| compound | symmetry | case | functional | result |
|---|---|---|---|---|
| tetragonal Bi2La2Mg2O | I4/mmm | - | DFT-r2SCAN | DOS within ~0.4 eV of E_F 0.438 states/eV per atom |
| anatase HfO2 | I4_1/amd | (1 1 0) facet, film 7.0 angstroms in thickness | DFT-r2SCAN | γ_surf 2.03 J/m2 |